Simulation summary

Formula & Space group & System & Functional & Remark & Result \\
\hline
CaLa3Fe4C4 & I4mm, #107 & - & PET-OMat-S (machine-learned potential) & - & V/N 17 Å3/atom \\
YHf2B6 & P6/mmm, #191 & - & PET-OMat-S (machine-learned potential) & without LO-TO splitting & maximum zone-center phonon frequency (no LO-TO splitting) 781 cm-1 \\
SnHfSi2O8 & C2/m, #12 & - & DFT-r2SCAN & - & V/N 10 Å3/atom \\
Nb5Cr & Cmmm & at 15 GPa & HISS & - & V/N 16 Å3/atom \\
YTeBr & Pmmn, #59 & (001)-plane biaxial strain: -1% & DFT (LDA) & - & V/N 32 Å3/atom \\
ordered In0.2Al0.8P & Imm2, #44 & strained +2.25% in shear between [100] and [001] & r²SCANh & - & calculated lowest direct bandgap 2.219 eV \\
V2Mn3Al & P4/mmm, #123 & - & DFT-r2SCAN & doubtful & wavenumber of the lowest-lying optical phonon at the Brillouin zone centre (negative if imaginary) 141.5 cm-1 \\
HfTiN2O & I4mm & - & WC & doubtful & CBM effective mass 0.30 m0 \\
TiSi4C5 & I-4m2, #119 & - & GFN1-xTB (tight binding) & - & stiffness matrix element C13 135.0 GPa; stiffness matrix element C33 269.5 GPa; stiffness matrix element C44 93.34 GPa; Poisson's ratio νH in the Hill approximation 0.289; polycrystalline P-wave velocity 9.818 km s⁻¹; transverse wave speed cT in a polycrystalline solid 5.349 km s⁻¹ \\
Ta2W3C2N3 & P3m1, #156 & - & DFT-r2SCAN & - & V/N 11 Å3/atom \\
TaAlRu4 & F-43m, #216 & - & DFT-r2SCAN & - & D(E) averaged from about 0.2 eV below to about 0.2 eV above EF 1.081 states/eV per atom \\
YbCo2 & Fd-3m & +3% biaxial strain in the (001) plane & DFT-HSE06 & - & calculated band gap 0.0 eV \\
BaSrCrTaO6 & F-43m, #216 & - & DFT-r2SCAN & not the ground state & formation energy per atom -3.1 eV/atom \\
MnNbAl & P6_3/mmc, #194 & - & DFT-PBEsol & - & bulk modulus K 151 GPa \\
Ba2AlTaO6 & P4/mmm, #123 & - & DFT-r2SCAN & - & V/N 13 Å3/atom \\
HgCd5S3Se3 & P3m1, #156 & - & BEEF-vdW & - & formation energy per atom -0.5 eV/atom \\